DFT results

Compound	Case	Theory	Remark	Core-level In 3d binding-energy shift (relative to its element's mean in the defect-free film) [eV]
amorphous InGaZnO4 of low density (4.75 g/cm³)	In atom (with a share of the trapped electrons; neighbours O at 2.09, 2.13, 2.22 and 2.23 Å; nearest metal In at 2.72 Å; 3.64 Å from the defect) at interstitial H (charge -1; as a hydroxyl; nearest metals Ga at 2.4 Å, Zn at 2.6 Å, In at 2.8 Å, Zn at 3.3 Å and Zn at 3.4 Å)	r²SCAN ΔSCF	not checked against measurements; a learned potential made the glass; metals trap two of the electrons, and in HSE06 such forms are almost never as stable as charge +1; includes a lasting rearrangement of the glass; without the cell's charged background, about 0.2 eV higher per unit of positive charge	-0.68